Calculated properties

Calculations on the gas-phase dissociation W(tBu)F5⁺ (in loosely held pieces) → W(tBu)F4 + F⁺ with ωB97M-V//ωB97X-D3(BJ) (remark: not checked against measurements) yield a dissociation energy at 0 K of 13.65 eV.
With ωB97M-V//ωB97X-D3(BJ), we obtain for the gas-phase dissociation Ga(OAc)2⁻ (rearranged) → Ga(OAc) + OAc⁻ (remark: not checked against measurements) a dissociation energy at 0 K of 1.44 eV.
With ωB97M-V//ωB97X-D3(BJ), we obtain for the gas-phase dissociation RuHCl2⁻ → RuCl2 + H⁻ (remark: not checked against measurements) a dissociation energy at 0 K of 4.19 eV.
With ωB97M-V//ωB97X-D3(BJ), we obtain for the gas-phase dissociation GaMe3(OH2)⁺ → GaMe2(OH2) + CH3⁺ (remark: not checked against measurements) a dissociation energy at 0 K of 5.14 eV.
With ωB97M-V//ωB97X-D3(BJ), we obtain for removal of a neutral CF2 fragment from C2F3Br⁺ in vacuum to leave CFBr⁺ (parent molecule: bromotrifluoroethylene) (remark: not checked against measurements) a dissociation energy at 0 K of 3.95 eV.
Calculations on the gas-phase dissociation TiCl3(SMe)⁺ → TiCl2(SMe) + Cl⁺ with ωB97M-V//ωB97X-D3(BJ) (remark: not checked against measurements) yield a dissociation energy at 0 K of 7.58 eV.
With ωB97M-V//ωB97X-D3(BJ), we obtain for the gas-phase dissociation Ti(SiMe3)Cl3⁻ → TiCl3⁻ + SiMe3 (remark: not checked against measurements) a dissociation energy at 0 K of 2.12 eV.
Calculations on loss of O⁺ from gas-phase PtO(OH)⁺ leaving neutral Pt(OH) with ωB97M-V//ωB97X-D3(BJ) (remark: not checked against measurements; unsure, as CCSD(T) disagrees; the double hybrid and the other functionals disagree) yield a dissociation energy at 0 K of 7.94 eV.
With ωB97M-V//ωB97X-D3(BJ), we obtain for the gas-phase dissociation AlH(vinyl)⁻ → AlH + C2H3⁻ (remark: not checked against measurements) a dissociation energy at 0 K of 2.62 eV.
With ωB97M-V//ωB97X-D3(BJ), we obtain for the gas-phase dissociation Me-amd⁺ (rearranged) → CH3NC(CH3)NCH2⁺ + H (parent molecule: the neutral radical of the N,N'-dimethylacetamidinato ligand) (remark: not checked against measurements) a dissociation energy at 0 K of 1.92 eV.
With ωB97M-V//ωB97X-D3(BJ), we obtain for the gas-phase dissociation IrMeCl2⁺ → IrMeCl + Cl⁺ (remark: not checked against measurements; a ground state's spin is unsure) a dissociation energy at 0 K of 7.16 eV.
Calculations on anion dissociation (HfH2⁻ → HfH⁻ + H, gas phase) with ωB97M-V//ωB97X-D3(BJ) (remark: not checked against measurements) yield a dissociation energy at 0 K of 3.21 eV.
With ωB97M-V//ωB97X-D3(BJ), we obtain for anion dissociation (TeOBr⁻ → TeBr⁻ + O, gas phase) (remark: not checked against measurements; a ground state's spin is unsure) a dissociation energy at 0 K of 3.35 eV.
With ωB97M-V//ωB97X-D3(BJ), we obtain for the gas-phase dissociation InMe(NHtBu)⁻ → In(NHtBu) + CH3⁻ (remark: not checked against measurements) a dissociation energy at 0 K of 2.36 eV.
Calculations on loss of H⁻ from gaseous Sn(O)H⁻ to give SnO with ωB97M-V//ωB97X-D3(BJ) (remark: not checked against measurements) yield a dissociation energy at 0 K of 2.35 eV.
With ωB97M-V//ωB97X-D3(BJ), we obtain for the gas-phase dissociation MoBr(CO)4⁺ → Mo(CO)4 + Br⁺ (remark: not checked against measurements; a ground state's spin is unsure) a dissociation energy at 0 K of 6.44 eV.
Calculations on the gas-phase dissociation GeFI3⁻ → GeFI2 + I⁻ with ωB97M-V//ωB97X-D3(BJ) (remark: not checked against measurements) yield a dissociation energy at 0 K of 1.92 eV.
With ωB97M-V//ωB97X-D3(BJ), we obtain for the gas-phase dissociation ZrCl3(OiPr)⁻ → ZrCl2(OiPr)⁻ + Cl (remark: not checked against measurements) a dissociation energy at 0 K of 5.08 eV.
With ωB97M-V//ωB97X-D3(BJ), we obtain for the gas-phase dissociation HfF(OH)2⁺ → Hf(OH)2⁺ + F (remark: not checked against measurements) a dissociation energy at 0 K of 6.36 eV.
With ωB97M-V//ωB97X-D3(BJ), we obtain for the gas-phase dissociation MgH(vinyl)⁺ → Mg(vinyl) + H⁺ (remark: not checked against measurements) a dissociation energy at 0 K of 7.96 eV.
With ωB97M-V//ωB97X-D3(BJ), we obtain for the gas-phase dissociation Al(EtCp)Me⁺ → AlMe + EtCp⁺ (remark: not checked against measurements; a ground state's spin is unsure) a dissociation energy at 0 K of 5.02 eV.
Calculations on the gas-phase dissociation TiF3(NH2)⁺ → TiF3 + NH2⁺ with ωB97M-V//ωB97X-D3(BJ) (remark: not checked against measurements) yield a dissociation energy at 0 K of 4.39 eV.
With ωB97M-V//ωB97X-D3(BJ), we obtain for gas-phase cleavage of GeH3(SH)⁺ into GeH3 and SH with charge retention on SH (remark: not checked against measurements) a dissociation energy at 0 K of 4.25 eV.
Calculations on the gas-phase dissociation MoO(Me-amd)2⁺ → MoO(Me-amd) + Me-amd⁺ (rearranged) (Me-amd: N,N'-dimethylacetamidinato) with ωB97M-V//ωB97X-D3(BJ) (remark: not checked against measurements) yield a dissociation energy at 0 K of 7.12 eV.